| Compound | System | Theory | Remark | Impurity segregation energy with respect to the substitutional position in bulk Si (negative = attractive) [eV] |
|---|---|---|---|---|
| Au substituting for Si at the Σ5 (310)[001] symmetric tilt grain boundary in diamond-cubic Si | substituting on the most compressed Si site, charge 0, one solute atom per 0.94 nm² | r2SCAN | not checked against measurements | -0.09 |